Computed values

At the ωB97M-V//ωB97X-D3(BJ) level, the gas-phase dissociative ionization e⁻ + PH2(tBu) → PH2 + tBu⁺ + 2 e⁻ (remark: not checked against measurements) shows a reaction threshold energy from thermochemistry at 0 K of 9.40 eV. According to ωB97M-V//ωB97X-D3(BJ), the gas-phase dissociative ionization e⁻ + Si(OMe)3(StBu) → Si(OMe)2(StBu)⁺ + OCH3 + 2 e⁻ (remark: not checked against measurements) has a reaction threshold energy from thermochemistry at 0 K of 10.86 eV. At the ωB97M-V//ωB97X-D3(BJ) level, O⁺ fragment ion production via e⁻ + BOF2 → BF2 + O⁺ + 2e⁻ in the gas phase (remark: not checked against measurements; unsure, as CCSD(T) disagrees) shows a reaction threshold energy from thermochemistry at 0 K of 19.57 eV. According to r2SCAN-D4//ωB97X-D3(BJ), the gas-phase dissociative ionization e⁻ + FeCl(CO) → FeCl + CO⁺ + 2 e⁻ (remark: not checked against measurements; a ground state's spin is unsure) has a reaction threshold energy from thermochemistry at 0 K of 15.96 eV.